Computed values

We ran HSE on a complex of a B-for-C substitution and a B-for-C substitution in beta-SiC (3C polytype, charge -1, spin 1/2, about C2v symmetry, nucleus: Si with 3 C at 1.89 to 1.90 Å and 1 B at 1.92 Å, 1.92 Å from the atom with the most spin, mean of 4 alike) (remark: the isotropic part lacks core polarization) and found that its isotropic ²⁹Si hyperfine coupling a is 14.5 MHz and its axial ²⁹Si hyperfine coupling b (A∥ = a + 2b) is 0.43 MHz. We ran r2SCAN on HSE06 geometries on Bi on Si's site next to a vacancy of Si in diamond cubic Si [Fd-3m] (charge -1, spin 1, about C3v symmetry, nucleus: Si with 4 Si at 2.36 Å, 3.91 Å from the atom with the most spin, mean of 3 alike) (remark: the isotropic part lacks core polarization) and found that its isotropic ²⁹Si hyperfine coupling a is -9.57 MHz and its axial ²⁹Si hyperfine coupling b (A∥ = a + 2b) is -1.47 MHz.